DFT results

compound & system & method & remark & result \\
\hline
the gas-phase dissociative electron attachment e⁻ + AcOEt → CH3CHOC(O)CH3⁻ + H & parent molecule: ethyl acetate & PBE0-D3(BJ)//ωB97X-D3(BJ) & not checked against measurements & thermochemical threshold energy at 0 K 3.69 eV \\
β-Si3N4(0001) with 6.0 NH2/nm² and 6.0 NH/nm² & band of the symmetric N-H stretch of weakly hydrogen-bonded NH2 bonded to Si (2 modes per cell) at the reacting site before the step N-H* + SiH3(NiPr2) → N-SiH3* + HNiPr2, 1.5 nm² supercell & r²SCAN+rVV10 & such values missed their lab check in r2SCAN+rVV10; rough for a hydrogen-bonded group & anharmonic wavenumber (Morse estimate) 3340 cm-1 \\